* FeRu3CoNi2 (Amm2): DFT-PBEsol (remark: doubtful: the cell and its end members may not have kept one structure) energy of mixing from Fe4CoNi2 and Ru4CoNi2 in the Fmm2 structure 7.828 meV/atom